{"formula": "bare amorphous HfO2", "case": "tricarbonyl(trimethylenemethane)ruthenium adsorbed on a full inhibitor layer of butanethiol (bound by BuSH → C4H9S* + H*; 0.8 per nm²), 1.19 nm² cell", "xc": "r2SCAN+rVV10", "remark": "one patch of a glass that a learned potential made", "d_min(O_molecule–Hf_surface) [Å]": 2.38, "precursor Ru height above the top non-hydrogen atom of the undisturbed layer [Å]": 0.2, "sum of the Bader net atomic charges over the adsorbed molecule [e]": 0.00}